Y2Sc5InN8 (C2/m), Cd_Y center, on 1 of 6 sublattice sites | HSE06 | calculated widest gap near the Fermi level 1.655 eV | calculated gap between filled and empty levels 0.000 eV